Within r2SCAN, MgHgS$_2$ (#8) is found to have a volume of 22.2 Å³/atom.

Within PBEsol, NaLuO$_2$ (#194) (uniaxial strain ∥ [1-100]: +1%) is found to have a lowest optical phonon at the zone centre (negative if imaginary) of 31.21 cm⁻¹, a mean electronic relative permittivity of 3.731 and a long-wavelength refractive index (mean over directions) of 1.932.

BaMnSO (#11) was studied in DD-RSH-CAM, where its net magnetic moment equals 0.00 μB/atom.

Na2Li2SnO4 (C2/m) (+3% uniaxial strain along [100]) was studied in HSE06+BSE, where its binding energy of the lowest direct exciton equals 0.680 eV, its energy of the lowest bright exciton equals 3.097 eV and its refractive index at 589 nm with excitons equals 1.843.

YCuTe$_2$ (#164) was studied in HSE06 (remark: without LO-TO splitting), where its highest zone-center phonon frequency equals 193 cm-1.

hafnium tin telluride (HfSnTe4) (I-4) was studied in PBEsol, where its elastic constant C44 equals 9.35 GPa, its Poisson's ratio (Hill average) equals 0.308, its longitudinal speed of sound in a polycrystal equals 1.939 km/s, its transverse speed of sound in a polycrystal equals 1.022 km/s and its elastic Debye temperature equals 102.9 K.

MgIn2Se4 (I-4) was studied in HSE06, where its calculated smallest direct gap equals 2.345 eV.

KMg$_2$Cd$_2$P$_3$ (#166) (lattice fixed to that of KMg$_2$Cd$_2$As$_3$) was studied in HISS, where its calculated smallest direct gap equals 1.556 eV.